{"compound": "wurtzite GaN with 8.33% Zn and 8.33% Zr on the cation sublattice", "system": "(0001) film, +2% epitaxial strain, one Ga40Zn4Zr4N48 SQS supercell", "method": "HSE06 on r2SCAN+rVV10 geometries", "remark": "this method missed its lab check", "calculated band gap (counting any defect levels) [eV]": 2.74}
{"compound": "4H-SiC(0001) with one OH on every top-layer Si atom", "system": "ordered monolayer of the aminosilane C15H33NSi (O-H* + R-SiMe2(NMe2) → O-SiMe2R* + HNMe2, R = undec-10-enyl), 2.04 molecules per square nanometre, with 1 in the computational cell", "method": "BEEF-vdW on rev-vdW-DF2 geometries", "remark": "this kind of calculation missed its lab check; on the hexagonally stacked one of this polytype's two terraces; such changes were mostly too negative; the uncoated slab has two close forms, which differ in work function; the reference surface relaxed to a lower form", "Φ_coated − Φ_uncoated (step in E_vac at zero band bending) [eV]": -0.29}
{"compound": "cleavage of AlClI* into AlCl* and I* on the Al/Cu-terminated (101) surface of θ-phase CuAl2", "method": "r2SCAN+rVV10//rev-vdW-DF2", "remark": "the same calculation in rev-vdW-DF2 missed its lab check", "ETS − EIS, with the adsorbed reactant as initial state [eV]": 0.20}
{"compound": "CH3CH2O adsorbed on Ir(111) precovered with 1.9 (Cp) per nm²", "system": "1.61 nm² cell", "method": "rev-vdW-DF2", "remark": "the layer has a lower arrangement that the search missed", "net Bader charge of the adsorbate [e]": -0.46, "work-function difference between the surface with and without the adsorbate [eV]": -0.01, "largest harmonic frequency of the adsorbed species [cm-1]": 3007}
{"compound": "(CH3)3CNH2* dissociation to CH3C(CH2)(CH3)NH2* + H* on CO/Mo(110) with 10.7 CO species/nm²", "system": "slab cell with a surface area of 1.12 nm²", "method": "harmonic transition-state theory on RPBE//rev-vdW-DF2", "remark": "any barrier to entering the layer is left out; may be too fast, as any rise to the separated fragments isn't counted", "log10(reaction probability per collision from the gas) at 300 °C, site blocking by the layer ignored": -33.9}
{"compound": "monoclinic HfO2", "system": "Mg_Hf–Y_Hf complex, charge 0, spin 1/2, about C1 symmetry, nucleus: Mg with 6 O at 1.98 to 2.30 Å, part of the defect, 2.3 Å from the atom with the most spin", "method": "hybrid DFT (HSE06)", "∫(ρ↑ − ρ↓) dV over the atom's Voronoi cell [electrons]": 0.001}
{"compound": "a-InGaZnO4 obtained at a quenching rate of 270 K ps⁻¹", "system": "O atom (bonded to 3 In and 1 Zn; 2.78 Å from the defect) at interstitial H (charge -1; as a hydroxyl; nearest metals In at 2.4 Å, In at 2.6 Å, Zn at 2.6 Å, Zn at 2.8 Å and Ga at 2.9 Å)", "method": "HSE06 on r2SCAN geometries", "remark": "such values missed their lab check; a learned potential made the glass; it may ionize in a larger cell; metals trap two of the electrons, and in HSE06 such forms are almost never as stable as charge +1; includes a lasting rearrangement of the glass", "oxygen-17 quadrupolar coupling C_Q [MHz]": 4.04}
{"compound": "AlN", "system": "B_Al–Ge_Al complex, charge 0, spin 1/2, about C1 symmetry, nucleus: Ge with 4 N at 1.95 to 2.08 Å, part of the defect and with the most spin", "method": "hybrid DFT (HSE06)", "remark": "this charge is never the stable one; the isotropic part lacks core polarization", "⁷³Ge hyperfine principal value A1 (ordered by increasing magnitude) [MHz]": -562, "principal HFCC A(⁷³Ge), intermediate in magnitude [MHz]": -567, "largest-magnitude principal value of the ⁷³Ge hyperfine tensor [MHz]": -591}
{"compound": "amorphous SiO2 with 1.4 free OH per nm²", "system": "one impact of a neutral 5 eV F atom, incident along the normal, on a line that passes 0.34 Å from O 0.6 Å below the top and 1.46 Å from Si 1.2 Å below the top, slab at 0 K, depths below the host's highest atom, negative above it", "method": "r2SCAN molecular dynamics", "remark": "one trajectory, not a mean; a learned potential made the glass", "distance from the projectile to the nearest atom at 1.3 fs [Å]": 2.87, "distance from the projectile to the nearest atom at 10 fs [Å]": 2.24, "distance from the projectile to the nearest atom at 18.7 fs [Å]": 1.63, "distance from the projectile to the nearest atom at 24.5 fs [Å]": 1.47, "distance from the projectile to the nearest atom at 41.7 fs [Å]": 2.13, "distance from the projectile to the nearest atom at 59.7 fs [Å]": 1.40}
{"compound": "initially clean asymmetric-dimer Ge(100)-p(2×2) with HF added to a coverage of 4.7 × 10¹⁴ cm⁻²", "system": "recoil ejection of H from the surface, primary knock-on atom H, 0.16 Å deeper than the outermost atom, 1 H–Ge bond to the slab, directed along the normal toward vacuum, 1.28 nm² cell, 0 K", "method": "DFT (r2SCAN)", "remark": "this method missed its lab check on differences between elements' cohesive energies", "unrelaxed binding energy of H (cost of removal as a neutral atom, all atoms fixed) [eV]": 3.28}
{"compound": "OZn", "system": "B_O defect, charge state +3, B relaxed off-center, resembling an interstitial–vacancy pair", "method": "hybrid DFT (HSE06)", "remark": "from a small supercell, whose images affect the defect strongly; the force constants are rough", "B–O bond-stretching force constant (closest O atom among the neighbours of B and of its original site) [eV/Å²]": 23.4, "B–O stretching force constant for the 2nd to 3rd nearest O atoms among the neighbors of B and of its initial site [eV/Å²]": 20.2, "B–Zn bond-stretching force constant (closest Zn atom among the neighbours of B and of its original site) [eV/Å²]": 5.4, "k_stretch(B–Zn) for the 2nd nearest Zn neighbouring B or its starting site [eV/Å²]": 2.1, "B–Zn bond-stretching force constant (3rd to 4th closest Zn atoms among the neighbours of B and of its original site) [eV/Å²]": 1.9, "radial force constant for the 5th shortest B–Zn contact (counting Zn atoms neighbouring B or its unrelaxed site) [eV/Å²]": 0.7}
{"compound": "hydroxylated anatase TiO2(001), with 4.7 terminal OH per nm²", "system": "Si atom (bonded to N and 3 C) of intact adsorbed trimethyl(pyrrolidino)silane, coverage 0.78 per nm²", "method": "HSE06 ΔSCF on r2SCAN+rVV10 geometries", "remark": "its lab check passed, but had no case like this; the real surface's full reconstruction is left out; at best metastable, as a reacted form is lower", "BE(Si 2p3/2) relative to E_vac of the surface prior to adsorption (single-line experimental calibration) [eV]": 105.95}
{"compound": "wurtzite AlN with 8.33% of the anions replaced by P", "system": "stress-free Al48P4N44 supercell, coherent polarization reversal via the layered hexagonal structure", "method": "r2SCAN+rVV10", "VTS per cation [Å3]": 20.92, "saddle-point c/a ratio": 1.303, "calculated band gap (at the transition state) [eV]": 3.24}
{"compound": "O/Ru(0001) at θ = 1/4 ML, hcp hollow sites, (2×2)", "system": "band of the bend of CH bonded to two C and Pt (mixed with the C-C stretch of CH bonded to two C and Pt; the 3rd highest in wavenumber of 7 such; 2 modes per cell) at the reacting site after the step Pt(MeCp)Me3 → Pt(MeCp)Me2* + Me*, 1.0 nm² per periodic cell", "method": "DFT-PBEsol", "remark": "such values missed their lab check in r2SCAN+rVV10; the product may have lower forms", "intensity-weighted ⟨ν̃_harm⟩ [cm-1]": 1030}
{"compound": "Pca2₁ Hf0.5Zr0.5O2 with Al on 3.12% and P on 3.12% of the cation sites", "system": "stress-free, one Hf15Zr15AlPO64 SQS, homogeneous ferroelectric reversal along the tetragonal-mediated path", "method": "r2SCAN+rVV10", "remark": "not checked against measurements; the tetragonal structure is distorted", "transition-state energy for polarization switching, relative to the initial polar state [meV per formula unit]": 49.8, "energy of the switched state referenced to the as-built state, dopants staying on the same sites [meV per formula unit]": 15.9, "Ps along c (ΔP/2) [μC/cm2]": 44.7}
{"compound": "zeta-Nb2O5", "system": "K_Nb defect", "method": "hybrid DFT (HSE06)", "E_ZPL (electron capture, initial charge -1) [eV]": 2.14, "Franck–Condon shift for electron capture at charge -1 [eV]": 1.32, "average vibrational quantum for electron capture by a centre of charge -1 [meV]": 86, "lower limit on the Huang–Rhys factor for electron capture by a center of charge -1": 15.4, "classical NMP barrier (e⁻ capture, initial charge state -1) [eV]": 0.13}
{"compound": "amorphous In-Ga-Zn oxide (In:Ga:Zn = 2:3:1)", "system": "O atom (bonded to 2 Ga and 1 Zn; 3.24 Å from the defect) at an O vacancy holding one H (charge +1; as H on metal; the missing O was bonded to 2 In and 1 Ga; nearest metals Ga at 1.9 Å, In at 1.9 Å, In at 2.5 Å, Ga at 2.9 Å and Zn at 3.0 Å)", "method": "DFT (r2SCAN)", "remark": "not checked against measurements; a learned potential made the glass; without the cell's charged background, about 0.2 eV higher per unit of positive charge; with the core hole its sign may differ", "O 1s binding energy shift without final-state effects, relative to the O average in the defect-free film [eV]": 0.14, "initial-state O 1s core-level shift (CLS) from the same atom's binding energy in the pristine structure [eV]": 0.10}
{"compound": "amorphous Ga-Zn mixed oxide with a molar Ga-to-Zn ratio of 1:2", "system": "Zn atom (bonded to 4 O at 1.86 to 2.05 Å), no defects, quench #5", "method": "r2SCAN with semicore states", "remark": "such values missed their lab check; a learned potential made the glass; the sign means little, as η is near 1", "C_Q (e²qQ/h) of ⁶⁷Zn [MHz]": 20.9}
{"compound": "amorphous In-Zn mixed oxide with a molar In-to-Zn ratio of 5:1", "system": "O atom (bonded to 3 In at 2.03 to 2.08 Å), no defects, quench #3", "method": "LAK on r2SCAN geometries", "remark": "such values missed their lab check; a learned potential made the glass", "oxygen-17 quadrupolar coupling C_Q [MHz]": 4.95}
{"compound": "monoclinic Al7InN8", "space_group": "Cm, no. 8", "system": "Ir_In defect, ordered alloy, Ir and In chemical potentials of -1.17 and 0 eV, respectively, referenced to the pure elements", "method": "r2SCAN with HSE06 band edges", "remark": "an unsure finite-size correction; not checked against measurements", "formation energy in the +4 charge state with the Fermi level at the valence band maximum [eV]": 2.05, "formation energy in the +3 charge state with the Fermi level at the valence band maximum [eV]": 1.26, "formation energy in the -3 charge state with the Fermi level at the valence band maximum [eV]": 17.37}
{"compound": "tetragonal HfO4Si", "space_group": "I41/amd, no. 141", "system": "Si_Hf–Si_Hf complex, defect charge +1, electron spin 1/2, point symmetry ~C1", "method": "DD-PBE0 on HSE06 geometries", "summed spin population Σρ(Hf) [electrons]": -0.01, "summed spin population Σρ(O) [electrons]": 1.01, "summed spin population Σρ(Si) [electrons]": -0.01}
{"compound": "gaseous GeMe3(OAc)", "system": "name: (acetato)trimethylgermane", "method": "binary-encounter-Bethe (BEB) theory on G0W0 levels//ωB97X-D3(BJ)", "remark": "not checked against measurements", "electron energy at the peak of the ionisation cross section [eV]": 76}
{"compound": "TiN(111) with the next N layer sites fully taken by O and one third of the O capped with H", "system": "band of the bend of OH bonded to three Ti (the lower in wavenumber of 2 such; 5 modes per cell), 0.9 nm² per periodic cell", "method": "r2SCAN+rVV10", "remark": "such values missed their lab check in r2SCAN+rVV10; an idealized termination", "intensity-weighted ⟨ν̃_harm⟩ [cm-1]": 624, "harmonic frequency of the deuterated isotopologue (D replacing H) [cm-1]": 499}
{"compound": "surface reaction HCl(a) → Cl(a) + H(a) over Si-terminated PtSi(011) (cell axes b < a < c) precovered by Pt at 7.6 per nm²", "system": "slab cell with a surface area of 1.58 nm²", "method": "rev-vdW-DF2", "remark": "the layer has a lower arrangement that the search missed; the saddle has no imaginary mode on a rigid slab", "dTS(Cl-H), breaking bond [Å]": 1.45, "net adsorbate charge at the transition state from Bader analysis [e]": -0.04, "ΔZPE‡ (forward) [eV]": -0.03}
{"compound": "corundum (Al2O3)", "system": "Ni_Al defect, total spin moment of 0 μB in the +1 charge state and 1 μB in the 0 charge state", "method": "hybrid DFT (HSE06)", "remark": "such values missed their lab check", "FWHM at 0 K of the luminescence from electron capture by a centre of charge +1 [eV]": 0.72}
{"compound": "cubic Al3Sc", "space_group": "Pm-3m, no. 221", "system": "Hf diffusing by the vacancy mechanism, initial configuration Hf on Al site plus V(Al), ground-state pair has Hf shifted to the Sc site", "method": "RPBE on r2SCAN geometries", "remark": "the same calculation in r2SCAN missed its lab check; an upper bound", "diffusion activation energy at constant vacancy concentration [eV]": 0.96}
{"compound": "reaction TiCpCl3* → Ti(cyclo[CCHCHCHCH])Cl3* + H* on Si-terminated C54-TiSi2(111) precovered with 5.1 I per nm²", "system": "slab cell with a surface area of 1.36 nm²", "method": "rev-vdW-DF2", "remark": "the barrier may be too high, as the path starts above the reactants' lowest state; the surface itself rearranges; the layer rearranges into a higher form than its reference, and a lower one may exist", "dTS(C-H), breaking bond [Å]": 1.28, "magnitude of the imaginary vibrational wavenumber at the saddle point, slab kept rigid [cm-1]": 182, "net adsorbate charge at the transition state from Bader analysis [e]": -0.81, "ΔZPE‡ (forward) [eV]": -0.19}
{"compound": "HfO4Zr", "space_group": "Pc, no. 7", "system": "Al_Hf–Si_Hf complex, polar orthorhombic phase, Hf and Zr in alternate (001) planes, charge 0, spin 1/2, about C1 symmetry, nucleus: Zr with 7 O at 2.05 to 2.32 Å, 3.44 Å from the atom with the most spin", "method": "DD-PBE0 on HSE06 geometries", "remark": "a lower, rearranged state exists; the isotropic part lacks core polarization", "b(⁹¹Zr) (axial hf coupling, A∥ = a + 2b) [MHz]": -0.38}
{"compound": "wurtzite GaN with 25% Mg and 8.33% W on the cation sublattice", "system": "stress-free, single Ga32Mg12W4N48 special quasirandom structure, collective polarization reversal through the hexagonal-BN-like intermediate", "method": "DFT-PBEsol", "remark": "the same calculation in r2SCAN+rVV10 missed its lab check; real films switch at far lower fields", "ideal coercive field from the steepest point of the switching energy profile, forward [MV/cm]": 25.9, "ideal coercive field from the steepest point of the switching energy profile, backward [MV/cm]": 23.0}
{"compound": "gaseous ZnMe2(OMe2)", "system": "name: (dimethyl ether)dimethylzinc", "method": "binary-encounter-Bethe (BEB) theory on G0W0 levels//ωB97X-D3(BJ)", "remark": "not checked against measurements", "rate coefficient for ionization by electron impact (Maxwell–Boltzmann distribution, k_BT_e = 2 eV) [m³/s]": 4.4e-16, "rate coefficient for ionization by electron impact (Maxwell–Boltzmann distribution, k_BT_e = 3 eV) [m³/s]": 3.4e-15, "rate coefficient for ionization by electron impact (Maxwell–Boltzmann distribution, k_BT_e = 5 eV) [m³/s]": 2.2e-14, "rate coefficient for ionization by electron impact (Maxwell–Boltzmann distribution, k_BT_e = 10 eV) [m³/s]": 1.2e-13}
{"compound": "gas-phase ligand-exchange reaction RuOF4 + Zn(C2H5)2 → RuO(C2H5)F3 + Zn(C2H5)F", "method": "PW6B95-D3(BJ)//ωB97X-D3(BJ)", "remark": "not checked against measurements", "ΔHr(T = 298 K) [kJ/mol]": -184.5}
{"compound": "amorphous In-Ga mixed oxide with a molar In-to-Ga ratio of 2:1", "system": "O atom (bonded to 4 In; 2.97 Å from the defect) at an O vacancy holding two H (charge +2; as one H on metal and a hydroxyl; the missing O was bonded to 2 In and 1 Ga; nearest metals Ga at 1.9 Å, In at 2.2 Å, In at 2.2 Å, In at 3.4 Å and In at 3.7 Å)", "method": "DFT (r2SCAN)", "remark": "not checked against measurements; a learned potential made the glass; without the cell's charged background, about 0.2 eV higher per unit of positive charge; with the core hole its sign may differ", "O 1s binding energy shift without final-state effects, relative to the O average in the defect-free film [eV]": 0.09, "initial-state O 1s core-level shift (CLS) from the same atom's binding energy in the pristine structure [eV]": 0.01}